{"compound": "ZnRuO4", "space_group": "P2/c", "system": "gap: HSE06, wavelength: 193, period: 100, width: 30, height: 100", "method": "r2SCAN with the gap of HSE06, with independent particles", "n (film, λ = 193 nm)": 2.18, "k (film, λ = 193 nm)": 1.19}
{"compound": "ZnIn2SnSb4", "space_group": "I-42m", "system": "gap: own, wavelength: 193, period: 100, width: 30, height: 150", "method": "r2SCAN+rVV10, with independent particles", "n (film, λ = 193 nm)": 0.81, "k (film, λ = 193 nm)": 2.10}
{"compound": "C49 TiSi2", "space_group": "Cmcm", "system": "gap: HSE06, wavelength: 193, period: 100, width: 30, height: 150", "method": "r2SCAN, with independent particles", "n (film, λ = 193 nm)": 1.87, "k (film, λ = 193 nm)": 3.18}
{"compound": "Ba2NiUO6", "space_group": "Fm-3m", "system": "gap: own, wavelength: 193, period: 100, width: 30, height: 150", "method": "r2SCAN+U, with independent particles", "n (film, λ = 193 nm)": 2.05, "k (film, λ = 193 nm)": 0.57}
{"compound": "B2 CoAl", "space_group": "Pm-3m", "system": "gap: HSE06, wavelength: 193, period: 100, width: 30, height: 150", "method": "r2SCAN, with independent particles", "n (film, λ = 193 nm)": 2.47, "k (film, λ = 193 nm)": 2.01}
{"compound": "MnRuAs", "space_group": "P-62m", "system": "gap: HSE06, wavelength: 193, period: 100, width: 30, height: 150", "method": "r2SCAN, with independent particles", "n (film, λ = 193 nm)": 1.88, "k (film, λ = 193 nm)": 1.82}
{"compound": "CuS2", "space_group": "Pa-3", "system": "gap: HSE06, wavelength: 193, period: 100, width: 30, height: 120", "method": "r2SCAN, with independent particles", "n (film, λ = 193 nm)": 2.61, "k (film, λ = 193 nm)": 1.26}
{"compound": "Y5Se7", "space_group": "C2/m", "system": "gap: HSE06, wavelength: 193, period: 100, width: 30, height: 150", "method": "r2SCAN+rVV10, with independent particles", "n (film, λ = 193 nm)": 2.00, "k (film, λ = 193 nm)": 1.91}
{"compound": "Ti3V2Ge3", "space_group": "P63/mcm", "system": "gap: HSE06, wavelength: 193, period: 100, width: 30, height: 150", "method": "r2SCAN, with independent particles", "n (film, λ = 193 nm)": 2.16, "k (film, λ = 193 nm)": 2.28}
{"compound": "Ba2Zn2As3", "space_group": "C2/m", "system": "gap: own, wavelength: 193, period: 100, width: 30, height: 150", "method": "r2SCAN, with independent particles", "n (film, λ = 193 nm)": 1.27, "k (film, λ = 193 nm)": 2.00}
{"compound": "HgBeSi2N4", "space_group": "I-4", "system": "gap: G0W0, wavelength: 193, period: 100, width: 30, height: 150", "method": "r2SCAN with the gap of G0W0@r2SCAN, with independent particles", "n (film, λ = 193 nm)": 2.30, "k (film, λ = 193 nm)": 0.76}
{"compound": "Tl5Hg2Te5", "space_group": "C2/m", "system": "gap: HSE06, wavelength: 193, period: 100, width: 30, height: 150", "method": "r2SCAN, with independent particles", "n (film, λ = 193 nm)": 0.95, "k (film, λ = 193 nm)": 1.69}
{"compound": "Sc3IrAl3Si2", "space_group": "P-62m", "system": "gap: HSE06, wavelength: 193, period: 100, width: 30, height: 150", "method": "r2SCAN, with independent particles", "n (film, λ = 193 nm)": 1.67, "k (film, λ = 193 nm)": 2.39}
{"compound": "Ti3Ni13", "space_group": "P4/mmm", "system": "gap: HSE06, wavelength: 193, period: 100, width: 30, height: 150", "method": "PBEsol, with independent particles", "n (film, λ = 193 nm)": 0.90, "k (film, λ = 193 nm)": 1.94}
{"compound": "alpha-MnMoO4", "system": "gap: HSE06, wavelength: 193, period: 100, width: 30, height: 150", "method": "r2SCAN+U with the gap of HSE06, with independent particles", "n (film, λ = 193 nm)": 2.21, "k (film, λ = 193 nm)": 1.32}
{"compound": "Zn2VO4", "space_group": "Imma", "system": "gap: G0W0, wavelength: 193, period: 100, width: 30, height: 150", "method": "r2SCAN with the gap of VASP's G0W0@r2SCAN, with independent particles", "n (film, λ = 193 nm)": 2.37, "k (film, λ = 193 nm)": 0.90}